Task: estimate the r²SCAN result for ScNiAl (Pnma, #62).
Answer: modulus of rigidity 41.8 GPa, E 112 GPa, Poisson's ratio 0.34, density 4.59 g/cm^3, incompressibility K 116 GPa and universal anisotropy index (5G_V/G<sub>R</sub> + K<sub>V</sub>/K<sub>R</sub> − 6) 1.8

Task: estimate the r²SCAN result for Sr<sub>2</sub>Pt<sub>4</sub>ZnSi<sub>3</sub> (P-4m2, #115).
Answer: modulus of rigidity 31.5 GPa, E 87.1 GPa, Poisson's ratio 0.38, density 9.88 g/cm^3, incompressibility K 124 GPa and universal anisotropy index (5G_V/G<sub>R</sub> + K<sub>V</sub>/K<sub>R</sub> − 6) 2.3

Q: What does r²SCAN give for LaPdTl (P-62m, #189)?
A: The modulus of rigidity is 25.1 GPa, the E is 68.1 GPa, the Poisson's ratio is 0.36, the density is 10.1 g/cm^3, the incompressibility K is 79.0 GPa and the universal anisotropy index (5G_V/G<sub>R</sub> + K<sub>V</sub>/K<sub>R</sub> − 6) is 0.50.

Task: estimate the r²SCAN result for LiCaAl<sub>3</sub>N<sub>4</sub> (I4<sub>1</sub>/a, #88).
Answer: modulus of rigidity 85.8 GPa, E 212 GPa, Poisson's ratio 0.23, density 3.07 g/cm^3, incompressibility K 133 GPa and universal anisotropy index (5G_V/G<sub>R</sub> + K<sub>V</sub>/K<sub>R</sub> − 6) 0.37

Task: estimate the r²SCAN result for SrAg<sub>3</sub>Zn<sub>2</sub> (Cmcm, #63).
Answer: modulus of rigidity 19.7 GPa, E 53.3 GPa, Poisson's ratio 0.35, density 7.17 g/cm^3, incompressibility K 58.9 GPa and universal anisotropy index (5G_V/G<sub>R</sub> + K<sub>V</sub>/K<sub>R</sub> − 6) 0.61

Q: What does r²SCAN give for Ba<sub>2</sub>PdCu<sub>3</sub> (Fmmm, #69)?
A: The modulus of rigidity is 21.9 GPa, the E is 57.2 GPa, the Poisson's ratio is 0.30, the density is 6.39 g/cm^3, the incompressibility K is 47.7 GPa and the universal anisotropy index (5G_V/G<sub>R</sub> + K<sub>V</sub>/K<sub>R</sub> − 6) is 0.05.

Q: What does r²SCAN give for TiTa<sub>2</sub>Ir<sub>9</sub> (P4/mmm, #123)?
A: The modulus of rigidity is 215 GPa, the E is 532 GPa, the Poisson's ratio is 0.24, the density is 20.2 g/cm^3, the incompressibility K is 340 GPa and the universal anisotropy index (5G_V/G<sub>R</sub> + K<sub>V</sub>/K<sub>R</sub> − 6) is 0.39.

Q: What does r²SCAN give for Pd<sub>12</sub>In<sub>3</sub>Bi (P4/mmm, #123)?
A: The modulus of rigidity is 41.2 GPa, the E is 114 GPa, the Poisson's ratio is 0.38, the density is 11.7 g/cm^3, the incompressibility K is 156 GPa and the universal anisotropy index (5G_V/G<sub>R</sub> + K<sub>V</sub>/K<sub>R</sub> − 6) is 1.9.